Computed values

crystal & symmetry & functional & remark & calculated onset above band gap [eV] & onset of direct absorption at 10 per μm [eV] & direct absorption at 589 nm [per μm] & efficiency of an ideal solar cell 0.5 μm thick by direct absorption [%] \\
\hline
RbKZnSn & P21/m & r²SCAN shifted to the HSE06 gap & - & 0.26 & 1.82 & 32 & 18.1 \\
CsRhP$_{2}$S$_{7}$ & C2 & r²SCAN+rVV10 shifted to the HSE06 gap & - & 0.14 & 3.37 & 0.00 & 8.0 \\
K4Cd2PbSn & Amm2 & r²SCAN shifted to the HSE06 gap & - & 0.30 & 1.43 & 70 & 2.6 \\
Tl$_{4}$ScPu$_{3}$S$_{8}$ & R$\bar{3}$m & r²SCAN+rVV10 shifted to the HSE06 gap & - & 0.01 & 2.34 & 0.00 & 18.3 \\
SmBi$_{2}$O$_{4}$Cl & P4/mmm & r²SCAN shifted to the HSE06 gap & 4f levels left out & 0.59 & 4.44 & 0.00 & 4.8 \\
CuInMo$_{2}$O$_{8}$ & C2/c & r²SCAN shifted to the HSE06 gap & - & 0.11 & 1.41 & 25 & 29.5 \\
Rb3UPu3S8 & R-3m & r²SCAN+rVV10 shifted to the HSE06 gap & - & 0.06 & 2.67 & 0.00 & 16.6 \\
Li$_{4}$MnRhO$_{6}$ & C2 & r²SCAN+U shifted to the HSE06 gap & - & 0.02 & 2.12 & 9.0 & 23.8 \\